Calculated properties

Cd1 Na1 P1 (P4/nmm) by r²SCAN -> electron effective mass 0.10 electron masses